- antifluorite sodium selenide, pressurized to 0.5 GPa: DFT (PBEsol) electron band mass 0.23 m_e
- gallium aluminum antimonide Ga2AlSb3 in No. 119: RPBE+D3 electron band mass 0.04 m_e